First-principles data

LaSc3O6 (R-3) by PBEsol0+SOC -> calculated band gap 6.30 eV